Simulation summary

Calculations on EuSn3I8 [R-3m] with r2SCAN+rVV10 yield a sizes of spin moments (with spin-orbit coupling, Eu) of 6.89 μB and a net spin moment (with spin-orbit coupling) of 6.98 μB per formula unit.